DFT results

Cl-terminated Si(100)-(2×1) (initially one Cl per dimer atom) with 3.4 Cl atoms per nm² replaced by F, recoil ejection of SiF from the surface, SiF recoiling as a unit along the outward normal, bound to the surface by 3 Si–Si bonds, its Si initially 1.93 Å below the uppermost atom, 1.18 nm² supercell at 0 K by PBEsol on r²SCAN geometries (remark: the same calculation in r2SCAN missed its lab check on differences between elements' cohesive energies) -> frozen-atom removal energy (to take neutral SiF far away with every atom frozen) 6.17 eV